DFT results

Task: estimate the Ziman's formula (on r²SCAN's electron-phonon coupling, with PBEsol's spin-orbit correction) result for Y$_3$C$_{12}$Sb$_2$ (P-3m1) (spin-orbit: if heavy).
Answer: rise of the phonon-limited resistivity with temperature at 300 K in r2SCAN, with any correction for spin-orbit coupling 0.431 % per K

Q: What does r²SCAN+D4 give for Zr$_3$Te$_4$ (P-3m1)?
A: The magnetic moment is 0.0 μB per atom.

Q: What does Boltzmann equation in the hybrid HSE06 give for Na$_2$TaNbO$_4$ (P-6m2) (temperature: 300)?
A: The mean lattice thermal conductivity at 300 K by the Boltzmann equation in HSE06 is 33.60 W/(m K), the mean width of the phonons, as a share of their frequency, in HSE06 at 300 K is 0.9 % and the share of the lattice thermal conductivity that is tunnelling between modes at 300 K by the Boltzmann equation in HSE06 is 0.42 %.

Q: What does DFT-r2SCAN give for C-type lutetium oxide?
A: The formation energy is -3.8 eV per atom.
In experiments on it, the formation enthalpy is -1878.2 kJ/mol (cubic, 298 K).